atomic F adsorbed on Cu(100), with half a layer of Cl in fourfold hollows (c(2×2)), surface coverage 0.99 /nm² by rev-vdW-DF2 => shortest bond length between an F atom of the adsorbate and an Cu atom of the surface 2.13 angstrom